Computed values

Formula  Space group  Functional  Remark  Result
PdPbBr6  R-3m  SevenNet-l3i5 (machine-learned potential)  -  Voigt–Reuss–Hill shear modulus 4.87 GPa; Hill-averaged Young's modulus 13.06 GPa; elastic stiffness c11 16.74 GPa; elastic stiffness c12 8.65 GPa; elastic stiffness c13 10.55 GPa; elastic stiffness c33 38.56 GPa
Pt7Ag  Fm-3m, no. 225  GFN1-xTB (tight binding)  -  Voigt–Reuss–Hill shear modulus 2.50 GPa; Hill-averaged Young's modulus 7.48 GPa; elastic stiffness c11 193.7 GPa; elastic stiffness c12 180.1 GPa; elastic stiffness c44 1.09 GPa; Poisson's ratio (Voigt–Reuss–Hill average) 0.493
BaPd2  P6/mmm  PET-OMat-S (machine-learned potential)  -  Voigt–Reuss–Hill shear modulus 23.14 GPa; Hill-averaged Young's modulus 60.66 GPa; elastic stiffness c11 111.2 GPa; elastic stiffness c12 62.93 GPa; elastic stiffness c13 24.73 GPa; elastic stiffness c33 66.36 GPa
Rb2Na2SeTe  P4mm, no. 99  PBEsol  -  Voigt–Reuss–Hill shear modulus 10.11 GPa; Hill-averaged Young's modulus 25.78 GPa; elastic stiffness c11 35.36 GPa; elastic stiffness c12 6.75 GPa; elastic stiffness c13 14.49 GPa
Na2AgAuTe2  P-6m2  MACE-MPA-0 (machine-learned potential)  -  Voigt–Reuss–Hill shear modulus 9.11 GPa; Hill-averaged Young's modulus 24.80 GPa; elastic stiffness c11 80.80 GPa; elastic stiffness c12 54.86 GPa; elastic stiffness c13 13.05 GPa; elastic stiffness c33 22.43 GPa
Ti2RhZn  Fm-3m, no. 225  PET-OMAD-S (machine-learned potential)  -  Voigt–Reuss–Hill shear modulus 21.11 GPa; Hill-averaged Young's modulus 60.58 GPa; elastic stiffness c11 166.6 GPa; elastic stiffness c12 149.2 GPa; elastic stiffness c44 37.57 GPa; Poisson's ratio (Voigt–Reuss–Hill average) 0.435
Sr2HgI4  R-3m, no. 166  vdW-DF2  -  Voigt–Reuss–Hill shear modulus 4.74 GPa; Hill-averaged Young's modulus 12.11 GPa; elastic stiffness c11 20.42 GPa; elastic stiffness c12 5.81 GPa; elastic stiffness c13 5.63 GPa
Ca2CuPtN  P4/mmm, no. 123  HSE06  -  Voigt–Reuss–Hill shear modulus 48.68 GPa; Hill-averaged Young's modulus 122.3 GPa; elastic stiffness c11 147.5 GPa; elastic stiffness c12 36.62 GPa; elastic stiffness c13 43.59 GPa; elastic stiffness c33 223.2 GPa
TaTi5C3  P31m, no. 157  PET-OMAD-S (machine-learned potential)  -  Voigt–Reuss–Hill shear modulus 72.69 GPa; Hill-averaged Young's modulus 187.3 GPa; elastic stiffness c11 335.8 GPa; elastic stiffness c12 72.77 GPa; elastic stiffness c13 58.62 GPa; elastic stiffness c33 281.4 GPa
MgCdGe2Bi2As2  C2, no. 5  PET-OMat-S (machine-learned potential)  -  Voigt–Reuss–Hill shear modulus 13.86 GPa; Hill-averaged Young's modulus 37.10 GPa; maximum phonon frequency at Γ (simulation cell) 268.4 cm-1; mixing energy relative to MgCdGe2As4 and MgCdGe2Bi4 in the I-4 structure 25.54 meV/atom; Poisson's ratio (Voigt–Reuss–Hill average) 0.339; polycrystalline longitudinal sound velocity 3.133 km s⁻¹
HfSnS2Se2  P-3m1, no. 164  PET-MAD-S 1.6+D3(BJ) (machine-learned potential)  -  Voigt–Reuss–Hill shear modulus 25.36 GPa; Hill-averaged Young's modulus 63.10 GPa; elastic stiffness c11 123.3 GPa; elastic stiffness c12 34.25 GPa; elastic stiffness c13 10.81 GPa; elastic stiffness c33 52.35 GPa
CdHg4S5  Imm2  PBEsol  -  Voigt–Reuss–Hill shear modulus 16.11 GPa; Hill-averaged Young's modulus 44.39 GPa; Poisson's ratio (Voigt–Reuss–Hill average) 0.378; polycrystalline longitudinal sound velocity 3.404 km s⁻¹; polycrystalline transverse sound velocity 1.509 km s⁻¹; elastic Debye temperature θ_D 172.8 K
Be2Si2P3Sb  C2, no. 5  PET-OMat-S (machine-learned potential)  -  Voigt–Reuss–Hill shear modulus 57.64 GPa; Hill-averaged Young's modulus 139.0 GPa; Poisson's ratio (Voigt–Reuss–Hill average) 0.206; polycrystalline longitudinal sound velocity 6.951 km s⁻¹; polycrystalline transverse sound velocity 4.231 km s⁻¹; elastic Debye temperature θ_D 525.0 K
CaRh3Ga2  P6/mmm  PBEsol  -  Voigt–Reuss–Hill shear modulus 67.45 GPa; Hill-averaged Young's modulus 174.8 GPa; elastic stiffness c11 207.0 GPa; elastic stiffness c12 77.00 GPa; elastic stiffness c13 122.0 GPa; elastic stiffness c33 260.3 GPa
SrSnS2  P4/mmm, no. 123  PBEsol  -  Voigt–Reuss–Hill shear modulus 29.70 GPa; Hill-averaged Young's modulus 76.04 GPa; elastic stiffness c11 99.46 GPa; elastic stiffness c12 55.03 GPa; elastic stiffness c13 18.18 GPa; elastic stiffness c33 137.1 GPa
GdGeO  C2/m, no. 12  SevenNet-l3i5 (machine-learned potential)  -  Voigt–Reuss–Hill shear modulus 43.97 GPa; Hill-averaged Young's modulus 114.3 GPa; maximum phonon frequency at Γ (simulation cell) 433.7 cm-1; Poisson's ratio (Voigt–Reuss–Hill average) 0.300; polycrystalline longitudinal sound velocity 4.550 km s⁻¹; polycrystalline transverse sound velocity 2.433 km s⁻¹
WRh2Al  I4/mmm, no. 139  MACE-MPA-0 (machine-learned potential)  -  Voigt–Reuss–Hill shear modulus 80.26 GPa; Hill-averaged Young's modulus 217.0 GPa; elastic stiffness c11 305.2 GPa; elastic stiffness c12 221.0 GPa; elastic stiffness c13 196.7 GPa; elastic stiffness c33 358.6 GPa
CsCdSbCl6  P312, no. 149  PET-OMat-S (machine-learned potential)  -  Voigt–Reuss–Hill shear modulus 4.74 GPa; Hill-averaged Young's modulus 12.71 GPa; elastic stiffness c11 24.30 GPa; elastic stiffness c12 14.40 GPa; elastic stiffness c13 8.19 GPa; elastic stiffness c33 14.96 GPa
CsKH2S2  Pm, no. 6  PET-OMat-S (machine-learned potential)  -  Voigt–Reuss–Hill shear modulus 4.03 GPa; Hill-averaged Young's modulus 10.79 GPa; Poisson's ratio (Voigt–Reuss–Hill average) 0.339; polycrystalline longitudinal sound velocity 2.699 km s⁻¹; polycrystalline transverse sound velocity 1.331 km s⁻¹; elastic Debye temperature θ_D 144.8 K
Y2S2Te  P-3m1, no. 164  MACE-MPA-0 (machine-learned potential)  -  Voigt–Reuss–Hill shear modulus 24.93 GPa; Hill-averaged Young's modulus 65.98 GPa; elastic stiffness c11 94.12 GPa; elastic stiffness c12 51.56 GPa; elastic stiffness c13 45.31 GPa; elastic stiffness c33 88.51 GPa
Y2ScIn3Se6  C2/m, no. 12  MACE-MPA-0 (machine-learned potential)  -  Voigt–Reuss–Hill shear modulus 22.06 GPa; Hill-averaged Young's modulus 54.05 GPa; maximum phonon frequency at Γ (simulation cell) 223.2 cm-1; mixing energy relative to ScInSe2 and YInSe2 in the R-3m structure 6.106 meV/atom; Poisson's ratio (Voigt–Reuss–Hill average) 0.225; polycrystalline longitudinal sound velocity 3.485 km s⁻¹
NaKHgTe  F-43m, no. 216  PET-OMat-S (machine-learned potential)  -  Voigt–Reuss–Hill shear modulus 5.78 GPa; Hill-averaged Young's modulus 15.56 GPa; elastic stiffness c11 31.39 GPa; elastic stiffness c12 9.70 GPa; elastic stiffness c44 3.68 GPa; Poisson's ratio (Voigt–Reuss–Hill average) 0.347
La3Ga2  I4/mmm, no. 139  MACE-MPA-0 (machine-learned potential)  doubtful: it relaxed to a cell whose proportions differ from the given one's by over 8%  Voigt–Reuss–Hill shear modulus 17.51 GPa; Hill-averaged Young's modulus 46.23 GPa; elastic stiffness c11 55.81 GPa; elastic stiffness c12 35.56 GPa; elastic stiffness c13 36.28 GPa; elastic stiffness c33 57.78 GPa
Ca3ZnO4  Pm, no. 6  PBEsol  -  Voigt–Reuss–Hill shear modulus 30.84 GPa; Hill-averaged Young's modulus 83.37 GPa; Poisson's ratio (Voigt–Reuss–Hill average) 0.352; polycrystalline longitudinal sound velocity 6.239 km s⁻¹; polycrystalline transverse sound velocity 2.984 km s⁻¹